Calculated properties

Compound, Space group, System, Method, Result, measured
CuAs2, P21/c, (100)-oriented surface, r²SCAN, surface energy γ 0.40 J/m2, -
NiAs-type VTe, -, -, r²SCAN+rVV10, crystallographic density Dx 6.54 g/cm^3, -
MgFe2Ir4Al, P4mm, (110)-oriented surface, r²SCAN, surface energy γ 2.38 J/m2, -
GaRuNbO6, P21/c, spin-unpolarized, r²SCAN, crystallographic density Dx 6.15 g/cm^3; cohesion energy 5.62 eV atom⁻¹; DOS at the Fermi level 0.222 per eV per atom, -
Sn2Ge, Cmcm, -, r²SCAN, formation enthalpy 0.03 eV atom⁻¹, -
NiInC, P3, -, r²SCAN, magnetic moment 0.00 μB/atom, -
SrMo6Se6, P-3, -, r²SCAN+rVV10, bulk modulus B0 49 GPa, -
fluorite-type MgF2, Fm-3m, -, r²SCAN, crystallographic density Dx 3.47 g/cm^3; decomposition energy (negative if stable) 155 meV/atom; cohesion energy 4.84 eV atom⁻¹, "MgF2 (P42/mnm): density 3.18 g/cm³ (Irtran-1), cohesive energy 1471 kJ/mol (atomization energy of the solid, per formula unit)"
ZrNbWN5, P21/c, -, r²SCAN, crystallographic density Dx 6.90 g/cm^3; cohesion energy 6.57 eV atom⁻¹, -
LiTcO3, R3c, -, r²SCAN, bulk modulus B0 159 GPa, -
SrPtS2, Cmcm, -, HSE, calculated Eg (direct) 1.45 eV, -
Sr7LaGe2V6O24, R-3m, -, GGA-PBEsol, bulk modulus B0 194 GPa, -
Cr2ZnN, P63/mmc, "double counting: following, bands: r2scan, kelvin: 600", "r²SCAN+DMFT at 600 K, paramagnetic", DMFT-calculated electronic gap of the paramagnet 0.0 eV; long-time μ_loc (DMFT) 1.40 Bohr magnetons; instantaneous on-site magnetic moment m_inst (DMFT) 2.46 Bohr magnetons, -
FePTe, P21/c, -, HSE, calculated VBM–CBM gap 1.74 eV, -
SrTaCu2As3, R3m, -, r²SCAN, magnetic moment 0.00 μB/atom, -
AlSnF7, P3121, -, r²SCAN, magnetic moment 0.00 μB/atom, -